Compound & Space group & System & Method & Remark & Result \\
\hline
WTe$_{2}$ & - & selenium substituting for tellurium in a sheet, 7.14% Se & PBEsol & doubtful & E$_{vac}$ − E$_{VBM}$ 4.79 eV \\
Ti2CoNi2Si4 & P3m1 & - & HSE06 & - & D(E) averaged from about 0.2 eV below to about 0.2 eV above E$_{F}$ 0.213 states/eV per atom \\
MgScSe$_{2}$ & R3m & chlorine substituting for selenium (site 1 of 2), 1 in 14 & LDA & - & D(E) averaged from about 0.4 eV below to about 0.4 eV above E$_{F}$ 0.515 states/eV per atom \\
Cs4CrS4 & I-42m & - & r2SCAN & - & net magnetic moment μ 0.22 μB per atom \\